Q: What does r2SCAN give for the (11-21) surface plane of Ta$_{2}$N (space group P-31m) (half a layer of N termination above 3 Ta)?
A: The electron work function is 4.18 eV.

Q: What does HSE06 give for Li on Te's site in LiVO2(TeO3) (space group P212121)?
A: The (-1/+1) level relative to the valence band maximum is 1.68 eV, the (-1/+1) level's depth below the conduction band minimum is 2.34 eV, the (-3/-1) level relative to the valence band maximum is 2.10 eV and the (-3/-1) level's depth below the conduction band minimum is 1.92 eV.

Q: What does HSE06 give for a La-on-Hg substitution in Mg$_{2}$HgTe$_{3}$ (space group Cc)?
A: The (-1/+1) level relative to the valence band maximum is 1.79 eV and the (-1/+1) level's depth below the conduction band minimum is 0.28 eV.

Q: What does r2SCAN give for the (1 1 0) surface plane of SrRu$_{4}$Sb$_{12}$ (space group Im-3) (2 Sb termination above Ru$_{2}$Sb$_{2}$)?
A: The electron work function is 4.73 eV.